Computed values

Formula, Space group, System, Functional, Remark, Result
Ca-Mg-Ag compound Ca4MgAg, P4/mmm, "Mg-site In, 11.1% In substitution", GAM, -, D(E) averaged from about 0.4 eV below to about 0.4 eV above EF 0.884 states/eV per atom
barium strontium magnesium oxide Ba2SrMgO, P4/mmm, "neutral Mg-site vacancy, periodic cell with 30 atoms", DFT-HSE06, -, D(E) averaged from about 0.4 eV below to about 0.4 eV above EF 0.643 states/eV per atom
yttrium zirconium oxide Y6ZrO12, R-3, -, r2SCAN+D3(BJ), -, D(E) averaged from about 0.4 eV below to about 0.4 eV above EF 0.752 states/eV per atom
barium tantalum oxide Ba3Ta2O7, I4/mmm, "Ta-site Y, 1 of 4 replaced", SOGGA, -, D(E) averaged from about 0.4 eV below to about 0.4 eV above EF 0.248 states/eV per atom
Sc-Cu compound ScCu5, F-43m, -, DFT-HSE06, -, D(E) averaged from about 0.4 eV below to about 0.4 eV above EF 0.440 states/eV per atom; VRH shear modulus G 39.69 GPa; E_Hill 106.6 GPa; c11 163.8 GPa; c12 88.06 GPa; c44 40.95 GPa
1T-NbTe2, P-3m1, -, r2SCAN+D3(BJ), -, D(E) averaged from about 0.4 eV below to about 0.4 eV above EF 0.576 states/eV per atom
BaPdSbO6, P312, "neutral interstitial Pd, periodic cell with 27 atoms", r2SCAN+rVV10, -, D(E) averaged from about 0.4 eV below to about 0.4 eV above EF 0.102 states/eV per atom
Pt5S4Se3Te3, P1, "As substituting for S (site 4 of 4), 1 in 8", rVV10, -, D(E) averaged from about 0.4 eV below to about 0.4 eV above EF 0.287 states/eV per atom
Ca3PdAl3Ge2, P31m, -, DFT-r2SCAN, -, D(E) averaged from about 0.4 eV below to about 0.4 eV above EF 0.357 states/eV per atom
Fe-Mn-Co-Pt compound FeMn4CoPt4, Amm2, -, DFT-r2SCAN, -, D(E) averaged from about 0.4 eV below to about 0.4 eV above EF 0.674 states/eV per atom; DOS spin polarization near EF -37.32 %; largest on-site spin moment 4.152 μ_B
Ag-Cu-Ga compound AgCuGa, P-6m2, -, DFT-r2SCAN, -, D(E) averaged from about 0.4 eV below to about 0.4 eV above EF 0.281 states/eV per atom
LiScZrCoCu2Al3, Pm, -, DFT-PBEsol, -, D(E) averaged from about 0.4 eV below to about 0.4 eV above EF 0.720 states/eV per atom
Mg-Pd-In compound Mg5Pd4In4, P-1, "neutral Mg-site vacancy (site 1 of 2), periodic cell with 26 atoms", DFT-HSE06, doubtful, D(E) averaged from about 0.4 eV below to about 0.4 eV above EF 0.258 states/eV per atom
BaTeSeS, Pmm2, -, DFT-r2SCAN, -, D(E) averaged from about 0.4 eV below to about 0.4 eV above EF 0.188 states/eV per atom; enthalpy of mixing ΔH_mix from the P4mm end members BaTeSe2 and BaTeS2 13.30 meV per atom
Hf-Mo-Ru compound Hf2MoRu, P4/mmm, "Ru-site Mn, 1 of 8 replaced", SG4, -, D(E) averaged from about 0.4 eV below to about 0.4 eV above EF 0.922 states/eV per atom
manganese aluminum arsenide Mn8Al7As, Fd-3m, far configuration, DFT-r2SCAN, -, D(E) averaged from about 0.4 eV below to about 0.4 eV above EF 0.582 states/eV per atom; DOS spin polarization near EF -44.61 %; net spin magnetisation per cell 51.99 μ_B; largest on-site spin moment 3.429 μ_B
V-Ru-Ir compound V2Ru3Ir3, P-6m2, "neutral vanadium-on-Ru antisite, periodic cell with 24 atoms", mBEEF, -, D(E) averaged from about 0.4 eV below to about 0.4 eV above EF 0.807 states/eV per atom
CoPt3, Pm-3m, "Al substituting for Co, 1 in 8", DFT-r2SCAN, -, D(E) averaged from about 0.4 eV below to about 0.4 eV above EF 0.773 states/eV per atom; DOS spin polarization near EF -16.08 %; net spin magnetisation per cell 19.4 μ_B; largest on-site spin moment 2.237 μ_B
Ti6As2O, C2/m, -, mBEEF, -, D(E) averaged from about 0.4 eV below to about 0.4 eV above EF 0.676 states/eV per atom
ordered TaWS0.5Se3.5, P3m1, -, HSE06+D3(BJ), -, D(E) averaged from about 0.4 eV below to about 0.4 eV above EF 0.296 states/eV per atom
Y8PtSe3S4, R-3m, "neutral Se-site vacancy, periodic cell with 32 atoms", TASK, -, D(E) averaged from about 0.4 eV below to about 0.4 eV above EF 0.438 states/eV per atom
ErNiC2, Amm2, -, MGGAC, -, D(E) averaged from about 0.4 eV below to about 0.4 eV above EF 0.329 states/eV per atom; DOS spin polarization near EF -15.36 %; largest on-site spin moment 2.978 μ_B
Mn-Fe-Ga compound MnFe6Ga6, Immm, "neutral Fe-site vacancy (site 2 of 2), periodic cell with 26 atoms", DFT-r2SCAN, -, D(E) averaged from about 0.4 eV below to about 0.4 eV above EF 0.480 states/eV per atom; DOS spin polarization near EF -28.27 %; net spin magnetisation per cell 32.26 μ_B; largest on-site spin moment 3.964 μ_B
AgInSe2, R-3m, "Si substituting for Ag, 1 in 7", DFT (LDA), -, D(E) averaged from about 0.4 eV below to about 0.4 eV above EF 0.228 states/eV per atom